Calculated properties

* wurtzite GaN (space group P63mc), B_Ga-P_N complex, charge +1, spin 1/2, about Cs symmetry, nucleus: Ga with 3 N at 1.92 to 1.93 Å and 1 P at 2.26 Å, 2.26 Å from the atom with the most spin: DD-PBE0 on HSE06 geometries (remark: this charge is never the stable one) quadrupole coupling eQVzz/h of ⁶⁹Ga 12.6 MHz, net spin on the atom (in its Voronoi cell) 0.008 electrons
* β-Ga2O3 (space group C2/m), Li on Ga's site next to Zr on Ga's site, charge 0, spin 1/2, on the Ga site with 4 O at a mean 1.84 Å and the Ga site with 6 O at a mean 2.00 Å, about C1 symmetry, nucleus: Ga with 6 O at 1.92 to 2.07 Å, 2.0 Å from the atom with the most spin: DD-PBE0 on HSE06 geometries (remark: the sign means little, as η is near 1) quadrupole coupling eQVzz/h of ⁶⁹Ga 9.09 MHz